Within rigid-ion Morse (force field), the perovskite SrSnO3 (001) surface in Pnma (11.6 Å thick layer) (remark: doubtful) is found to have a surface energy of 1.71 J/m2.

Neutral S_Se (site 4 of 5) in Ti2ZrSSe5 in P3m1 (36-site supercell, all Δμ = 0 relative to the elemental phases) was studied in PET-OMat-S (machine-learned potential) (remark: doubtful: it includes the strain energy of another functional's geometry), where its formation energy E_f equals -0.30 eV.

PbSnTe2 in P4/mmm was studied in DFT-PBEsol, where its cell parameter a equals 4.506 Å, its unit cell dimension c equals 6.370 Å, its D_calc equals 7.461 g/cm^3, its mean nearest-neighbour distance equals 3.185 Å and its average distance from Te to its 6 nearest neighbors equals 3.186 Å.

N substituting for O in CaFeOS in P63mc (1 in 8) was studied in DFT-PBEsol (remark: not the ground state; doubtful), where its cell parameter a equals 3.728 Å, its unit cell dimension c equals 10.74 Å, its mean dopant–nearest-neighbour distance equals 1.714 Å and its volumetric strain based on volume per atom equals -1.210 %.

Within RPBE, Ag4Br3Cl in Pm-3m (remark: doubtful: it includes the strain energy of another functional's geometry) is found to have an excess enthalpy over a mechanical mixture of Fm-3m AgBr and Fm-3m AgCl of 2.150 meV atom⁻¹.

Within DFT-PBEsol, the (11-20) surface of CrMnTe2 in P-3m1 (8.2 Å film) is found to have a density of states within about 0.2 eV of the Fermi energy of 0.603 states/eV per atom, a spin polarisation near the Fermi level of 0.49 % and a largest local magnetic moment (spin contribution) of 3.672 μB.

Within DFT-PBEsol, the (001) surface of TiO2 in Pnma (4.5 Å film) is found to have a mean nearest-neighbour distance of 1.851 Å, a film thickness (nucleus to nucleus) of 3.219 Å and a shortest interatomic distance of 1.803 Å.

Within BLYP, Sn3Ge5 in P3m1 is found to have a calculated HOMO-LUMO energy gap ΔEHL of 0.000 eV.

The (10-10) surface of TaN in P-62m (11.9 Å film) was studied in revPBE, where its WF equals 4.28 eV. In experiments on TaN (phase not stated), the work function is 4.3 eV (film, approximate, gate metal).

the InGaAl2N4 (100) surface in I-4 (11.5 Å thick layer) was studied in HSE06@PBE, where its calculated minimum vertical band gap equals 1.377 eV.

A (0001) film of SiO2 (about 13 Å thick, with Se for the outermost O) was studied in r2SCAN+rVV10, where its EA equals 3.89 eV.

Within PBE+D3, trigonal Te is found to have a calculated HOMO-LUMO energy gap ΔEHL of 0.000 eV.